Calculated properties

crystal	case	theory	remark	result
fluorinated hexagonal (wurtzite) ZnO(10-10) with a surface F density of 11.9 nm⁻²	W atom (in F6W; bonded to 6 F, and to O of the surface) of reacted WF6 (split into F5W (on O and Zn) and F (on Zn)), coverage 0.75 per nm²	HSE06 ΔSCF on r²SCAN+rVV10 geometries	not checked against measurements; the surface is metastable, as it has a lower form; other products may be lower; less sure, as electrons probably drifted into a level that the hole pulls down; less sure for a transition metal in a compound	W 4f7/2 core-level shift with respect to W bound to 6 F atoms in gaseous WF6 -1.85 eV
Si0.5Ge0.5(100)-(2×1) with the dangling bond of every dimer atom saturated by one H	W atom (in F5W; bonded to 5 F, and to Si of the surface) of the adsorbed product of the step Si-H* + WF6 → Si-WF5* + HF, coverage 0.82 per nm²	r²SCAN ΔSCF on r²SCAN+rVV10 geometries	not checked against measurements; one random arrangement of the alloy; the product may have lower forms; less sure, as electrons probably drifted into a level that the hole pulls down; less sure for a transition metal in a compound	W 4f7/2 core-level shift with respect to W bound to 6 F atoms in gaseous WF6 -5.85 eV; final-state contribution to the W 4f7/2 core-level shift relative to W bonded to 6 F in gas-phase WF6 -3.78 eV
clean MgO(100)	W atom (in F5W; bonded to 5 F, and to 2 O of the surface) of the adsorbed product of the step WF6 → WF5* + F*, coverage 0.71 per nm²	HSE06 ΔSCF on r²SCAN+rVV10 geometries	not checked against measurements; the product may have lower forms; less sure, as electrons probably drifted into a level that the hole pulls down; less sure for a transition metal in a compound	W 4f7/2 core-level shift with respect to W bound to 6 F atoms in gaseous WF6 -5.14 eV